{"compound": "Ba2Au2SnSbGe4", "space_group": "Amm2", "method": "HSE03+SOC", "density of states within about 0.2 eV of the Fermi energy [states/eV per atom]": 0.274}
{"compound": "1T-NbSe2", "space_group": "P-3m1", "system": "+0.75% uniaxial strain along [1-100]", "method": "HSE06+D3(BJ)", "density of states within about 0.2 eV of the Fermi energy [states/eV per atom]": 0.426, "mean Fermi speed [10⁵ m/s]": 6.315, "strain energy Es [meV/atom]": 0.614, "stress along the uniaxial loading direction (positive for tension) [GPa]": 1.176}
{"compound": "La2Rh2Ag", "space_group": "P2/m", "method": "BEEF-vdW", "density of states within about 0.2 eV of the Fermi energy [states/eV per atom]": 0.574}
{"compound": "intermetallic Ta3In", "space_group": "P4/mmm", "system": "+2.4% biaxial strain in the (100) plane", "method": "rev-vdW-DF2", "density of states within about 0.2 eV of the Fermi energy [states/eV per atom]": 0.580, "mean Fermi speed [10⁵ m/s]": 3.535, "strain energy Es [meV/atom]": 14.12, "half-trace of the in-plane stress tensor (compression negative) [GPa]": 4.843}
{"compound": "intermetallic LaInZnSn", "space_group": "Pmmm", "method": "SCAN+rVV10", "density of states within about 0.2 eV of the Fermi energy [states/eV per atom]": 0.444}
{"compound": "calcium yttrium carbide (CaYC4)", "space_group": "Cmmm", "method": "r2SCAN", "density of states within about 0.2 eV of the Fermi energy [states/eV per atom]": 0.147, "Hill shear modulus [GPa]": 40.88, "Hill Young's modulus EH [GPa]": 106.7, "Poisson's ratio (Hill)": 0.305, "polycrystalline longitudinal elastic wave velocity vl [km/s]": 6.588, "transverse sound velocity vt of the polycrystalline aggregate [km/s]": 3.489}
{"compound": "intermetallic NbMo2", "space_group": "Cmcm", "system": "at 2 GPa", "method": "PBEsol", "density of states within about 0.2 eV of the Fermi energy [states/eV per atom]": 0.513}
{"compound": "La3SeS2", "space_group": "P-3m1", "method": "HISS", "density of states within about 0.2 eV of the Fermi energy [states/eV per atom]": 0.453}